Crystal  Case  Method  Remark  E_vac − E_VBM [eV]
ScSbSe3  sheet, -0.8% biaxial strain in its plane  r²SCAN  doubtful  6.5
Ge1 Se6 Sn2  2D sheet, biaxial in-plane strain ε = +1%  PBEsol+D3(BJ)  -  5.8
PuI3  sheet  r²SCAN  -  5.6
chromium(III) oxide chloride (CrOCl)  2D sheet, uniaxial ΔL/L0 = +1% along the in-plane direction orthogonal to a shortest lattice vector  LAK  -  6.8